Computed values

1. Cu3AsS4 (space group I-42m), N substituting for S, 1 in 16: LDA DOS within ~0.4 eV of EF 0.358 states/eV per atom
2. Ca3Pt3Cu (space group Cmcm), neutral Ca vacancy (14-fold site), 42-atom cell: GAM DOS within ~0.4 eV of EF 0.414 states/eV per atom
3. Y3Si4 (space group Cmcm), neutral Ne interstitial, 28-atom cell: PBEsol DOS within ~0.4 eV of EF 0.394 states/eV per atom
4. Sr10Si10O (space group C2/m), neutral Si vacancy (6-fold site), 42-atom cell: PBEsol DOS within ~0.4 eV of EF 0.346 states/eV per atom
5. molybdenum phosphide (space group P3m1), Ca substituting for Mo, 1/18 substitution: r2SCAN DOS within ~0.4 eV of EF 0.396 states/eV per atom
6. Fe2Mn5Cr (space group I4/mmm), neutral antisite Fe on the Mn sublattice (next to 4 Fe and 8 Mn), 32-atom host supercell: PBEsol (remark: doubtful) DOS within ~0.4 eV of EF 1.196 states/eV per atom, degree of spin polarisation around EF 0.89 %, cell spin magnetic moment 29.74 μ_B, max. atomic spin moment ms 1.944 μ_B
7. RuSc6P2 (space group P31m), Zr substituting for Sc (11-fold site), 1/18 substitution: r2SCAN+SOC DOS within ~0.4 eV of EF 0.856 states/eV per atom
8. VCl2I (space group Amm2): rVV10 DOS within ~0.4 eV of EF 0.597 states/eV per atom, degree of spin polarisation around EF 90.05 %, max. atomic spin moment ms 1.825 μ_B